Simulation summary

With DFT-r2SCAN, we obtain for PdK3O3 (space group P-1) a maximum on-site magnetic moment of 0.36 μB, a magnetization of 0.00 T and an energy change from FM to the most stable non-FM ordering of -7 meV per magnetic atom.
Calculations on NiSc3Y3Te2 (space group P-62m) with DFT-PBE yield a maximum on-site magnetic moment of 0.05 μB, a magnetization of 0.03 T and an abs(P(E_F)) of 7 %.
Calculations on CrBe2F7 (space group Imma) with r2SCAN+U (remark: the magnetic order is undecided) yield a maximum on-site magnetic moment of 2.42 μB, a magnetization of 0.15 T and an energy change from FM to the most stable non-FM ordering of 0.0 meV per magnetic atom.
With r2SCAN+U, we obtain for Mn2Na3O5 (space group P-1) a maximum on-site magnetic moment of 3.29 μB, a magnetization of 0.00 T and an energy change from FM to the most stable non-FM ordering of -14 meV per magnetic atom.